Calculated properties

| formula | case | theory | remark | result |
|---|---|---|---|---|
| α-cristobalite SiO2(101) surface with 4.9 single silanol groups per nm² | band of the O-H stretch of weakly hydrogen-bonded OH bonded to Si (one mode per cell) at the reacting site after the step O-H* + SiMe3(NEt2) → O-SiMe2(NEt2)* + CH4, cell area 1.6 nm² | PBEsol | not checked against measurements; the product may have lower forms | infrared intensity (per cell, field normal to the surface) 3.9 km/mol |
| polar orthorhombic (Pca21) HfO2 with Y on 12.5% of the cation sites and Mo on 6.25% of the cation sites | stress-free, one quasi-random Hf26Y4Mo2O64 cell | HSE06 | - | mean static permittivity (at fixed strain) 23.0; static permittivity along the long axis a (at fixed strain) 18.5; static permittivity along b (at fixed strain) 25.4; static permittivity along the polar axis c (at fixed strain) 24.9 |
| amorphous In-Zn oxide (In:Zn = 1:3) | O atom (neighbours In at 2.16 Å (which has 5 O), In at 2.21 Å (5 O), In at 2.32 Å (5 O), Zn at 2.48 Å (5 O); 1.65 Å from the defect) at an O vacancy (charge +2; the missing O was bonded to 3 In and 1 Zn; nearest metals In at 2.0 Å, Zn at 2.3 Å, In at 2.4 Å, In at 2.7 Å and In at 3.5 Å), 1 eV broadening, energy scale calibrated to ZnO's measured peak | r2SCAN with half a core hole | not checked against measurements; a learned potential made the glass; includes a lasting rearrangement of the glass | peak cross-section of the O K-edge absorption (1st of 3 peaks) 1.13 Mb; peak cross-section of the O K-edge absorption (2nd of 3 peaks) 0.91 Mb; peak cross-section of the O K-edge absorption (3rd of 3 peaks) 0.94 Mb |
| diffusion of Ti along the fcc Ir Σ5 (310)[001] symmetric tilt GB | - | PBEsol | the same calculation in r2SCAN missed its lab check | migration barrier of the pair of substitutional Ti and a vacancy on Ir sites (along [001]) 1.68 eV; migration barrier of the pair of substitutional Ti and a vacancy on Ir sites (along [1-30]) 2.05 eV; migration barrier of the Ti interstitial or interstitialcy (along [001]) 0.98 eV |